At the PBE level, the neutral Mo vacancy in ordered W0.5Mo0.5Si2 [C2/m] (36-atom simulation cell) shows a density of states within about 0.4 eV of the Fermi energy of 0.135 states/eV per atom. According to PBE, a substitutional Ir impurity at the Pt site in pyrite-type PtSb2 (1 out of 8) has a density of states within about 0.4 eV of the Fermi energy of 0.244 states/eV per atom. According to RPBE, the neutral Pb vacancy in PbSe3SnZn [P3m1] (24-atom simulation cell) has a density of states within about 0.4 eV of the Fermi energy of 0.166 states/eV per atom. At the GFN1-xTB (tight binding) level, neutral antisite S on the Se sublattice (site 4 of 5) in SSe5Ti2Zr [P3m1] (36-atom simulation cell) shows a density of states within about 0.4 eV of the Fermi energy of 0.782 states/eV per atom. According to r2SCAN+SOC, a substitutional Pb impurity at the Hf site in CHfNZr [R3m] (1 out of 7) has a density of states within about 0.4 eV of the Fermi energy of 0.232 states/eV per atom. At the PBEsol level, Cd2Li4PdSn [P4/mmm] shows a density of states within about 0.4 eV of the Fermi energy of 0.286 states/eV per atom and a mixing energy relative to Li2CdPd and Li2CdSn in the Fm-3m structure of 19.03 meV per atom. According to PBEsol, a substitutional Al impurity at the Be site in CsCl-type BeCo (1 out of 16) has a density of states within about 0.4 eV of the Fermi energy of 0.937 states/eV per atom, an electron spin polarization in an energy window around E_F of -36.47 % and a maximum local spin moment of 0.481 Bohr magnetons. At the rVV10 level, 1T-NbS2 shows a density of states within about 0.4 eV of the Fermi energy of 0.558 states/eV per atom and a highest Γ-point phonon frequency of the simulation cell of 376.2 cm⁻¹. According to GFN1-xTB (tight binding), the neutral S vacancy (next to 3 Nb) in MoNbS2Se2 [P3m1] (24-atom simulation cell) has a density of states within about 0.4 eV of the Fermi energy of 0.440 states/eV per atom. According to PBE, S2Se2TaW [P-6m2] (remark: doubtful) has a density of states within about 0.4 eV of the Fermi energy of 0.376 states/eV per atom. At the LDA level, NbSi2 [P3112] shows a density of states within about 0.4 eV of the Fermi energy of 0.321 states/eV per atom. According to PBE, a substitutional N impurity at the C site (next to 4 C) in CSi [Pmm2] (doped at 1 in 16, biaxially strained by +2.4% in the (010) plane) has a density of states within about 0.4 eV of the Fermi energy of 0.176 states/eV per atom. At the LDA level, TiCo6Si3Ge3 [P3m1] shows a density of states within about 0.4 eV of the Fermi energy of 0.723 states/eV per atom and a maximum local spin moment of 0.000 Bohr magnetons. At the LDA level, a neutral lattice vacancy (11-fold site) in Hg [P6/mmm] (27-atom simulation cell) shows a density of states within about 0.4 eV of the Fermi energy of 0.256 states/eV per atom. According to PBEsol, a substitutional Pb impurity at the Zr site (next to 2 C and 4 N) in CN3Zr4 [Pm-3m] (Pb doping level: 25%) has a density of states within about 0.4 eV of the Fermi energy of 0.318 states/eV per atom. At the LDA level, B2Ru2Th [Fddd] shows a density of states within about 0.4 eV of the Fermi energy of 0.367 states/eV per atom. According to PBEsol, Ge3Si7Sn2 [P3m1] has a density of states within about 0.4 eV of the Fermi energy of 0.131 states/eV per atom. At the PW91 level, a substitutional C impurity at the N site (next to 2 Mo and 4 Nb) in MoN2Nb [Pmm2] (C doping level: 25%) shows a density of states within about 0.4 eV of the Fermi energy of 0.250 states/eV per atom. At the r2SCAN+D3(BJ) level, a neutral Se vacancy (next to 3 Hf) in HfTiSe2Te2 [P3m1] (24-atom cell) shows a density of states within about 0.4 eV of the Fermi energy of 0.395 states/eV per atom. At the WC level, an isolated sheet of Te2Ti shows a density of states within about 0.4 eV of the Fermi energy of 0.507 states/eV per atom. According to PBE, the neutral Cu interstitial in HfO4W [P4/mmm] (24-atom simulation cell) has a density of states within about 0.4 eV of the Fermi energy of 0.536 states/eV per atom. According to PBE, a substitutional Ge impurity at the Si site in Si3Ti5 [P63/mcm] (Ge doping level: 16.7%) has a density of states within about 0.4 eV of the Fermi energy of 0.694 states/eV per atom. At the r2SCAN level, the neutral Ir vacancy in Ir2NbO8W [Cmmm] (24-atom simulation cell) (remark: doubtful) shows a density of states within about 0.4 eV of the Fermi energy of 0.353 states/eV per atom. At the PBEsol level, C4MoZr3 [C2/m] shows a density of states within about 0.4 eV of the Fermi energy of 0.339 states/eV per atom. At the PBE level, a neutral Ge-on-Si antisite in Sn2GeSi [P3m1] (36-atom cell) shows a density of states within about 0.4 eV of the Fermi energy of 0.262 states/eV per atom. According to r2SCAN, Co3GeSi2Ti3 [P-6] has a density of states within about 0.4 eV of the Fermi energy of 0.654 states/eV per atom. At the optB86b-vdW level, hcp Sc shows a density of states within about 0.4 eV of the Fermi energy of 1.698 states/eV per atom. At the LDA level, Co2Ge2Ni [P3m1] shows a density of states within about 0.4 eV of the Fermi energy of 0.882 states/eV per atom. According to LDA, a neutral C interstitial in CaMgGe2Si2 [R3m] (24-atom cell) has a density of states within about 0.4 eV of the Fermi energy of 0.188 states/eV per atom. At the PBEsol level, LiIrGa2 [I4/mmm] (under +1.5% of biaxial strain in the (001) plane) shows a density of states within about 0.4 eV of the Fermi energy of 0.387 states/eV per atom. At the PBE level, neutral antisite Ta on the W sublattice in N2TaW [Pmm2] (32-atom simulation cell) shows a density of states within about 0.4 eV of the Fermi energy of 0.368 states/eV per atom. At the optB88-vdW level, neutral antisite Mo on the W sublattice in ordered W0.5Mo0.5N [P63/mmc] (32-atom simulation cell) shows a density of states within about 0.4 eV of the Fermi energy of 0.402 states/eV per atom.